Simulation summary

Task: estimate the RPBE//r2SCAN+rVV10 result for the reaction O-VOCl2* + H2O → O-VCl2(OH)2* (addition across a double bond; following O-H* + VOCl3 → O-VOCl2* + HCl; the grafted V is bonded to one O of the surface) on OH-terminated α-cristobalite SiO2(101), 4.9 single SiOH/nm² (slab model with a 1.63 nm² lateral cell) (remark: not checked against measurements).
Answer: activation barrier (from the adsorbed state) 1.43 eV, transition-state energy (relative to the separated reactants) 1.03 eV and reverse barrier 0.10 eV